r2SCAN+rVV10 shifted to the HSE06 gap gives CuC<sub>10</sub>N<sub>2</sub>H<sub>8</sub>Br<sub>4</sub> (P-1, triclinic) a refractive index at 589 nm in a direction 32° from the b axis of 1.80, a refractive index at 589 nm at 30° to the c axis of 1.90 and a principal refractive index at 589 nm (41° from a) of 2.03.

r2SCAN shifted to the HSE06 gap predicts that RbPuWO<sub>6</sub> (Imma, orthorhombic) has an index of refraction for a-polarized light (589 nm) of 2.22, a b-axis refractive index at 589 nm of 2.44 and a n (E ∥ c, λ = 589 nm) of 2.29.